Formula  System  Method  ⁶⁹Ga quadrupole coupling constant [MHz]  η_Q  Voronoi spin population of the atom [electrons]
GaN  pair made of a native N interstitial and Al substituting for Ga, charge +2, spin 1/2, about C1 symmetry, nucleus: Ga with 4 N at 1.94 to 1.96 Å, 3.95 Å from the atom with the most spin  hybrid DFT (HSE06)  6.23  0.73  -0.001